First-principles data

crystal; symmetry; system; theory; result
NbO2I; -; sheet; GGA-PBEsol; ionization energy 5.63 eV
TaSi₇C₈; Cm, #8; neutral silicon vacancy defect (site 6 of 7), 32-atom supercell; r2SCAN meta-GGA; density of states within about 0.4 eV of the Fermi level 0.150 states/eV per atom
TaMo3Se4Te4; Cm; neutral O interstitial, 24-atom cell; r2SCAN+rVV10; density of states within about 0.4 eV of the Fermi level 0.267 states/eV per atom
Sc2BiTe; R3m; neutral Te vacancy, 28-atom cell; GGA-PBEsol; density of states within about 0.4 eV of the Fermi level 0.691 states/eV per atom
Pd₆Al₅; C2/m, #12; -; r2SCAN meta-GGA; "lattice constant a 7.268 Å; lattice constant b 12.91 Å; lattice constant c 4.311 Å"
Ca₅Zn₄Ge(110) slab; P4/mmm, #123; 10.1-Å-thick slab; r2SCAN meta-GGA; work function 3.13 eV
CoNi₄Cu₃(11-20) slab; P3m1, #156; 3.7-Å-thick slab; SOGGA; "density of states within about 0.2 eV of the Fermi level 1.239 states/eV per atom; spin polarisation near the Fermi level -67.70 %; largest spin moment on one atom 1.943 μB"
Cs2Tl3Cl5; C2/m; -; HSE06 hybrid DFT; "lattice constant a 16.82 Å; lattice constant b 4.686 Å; lattice constant c 12.08 Å; density 4.544 g/cm³; mean distance to the nearest neighbour 3.220 Å; β of the conventional cell 125.8 °"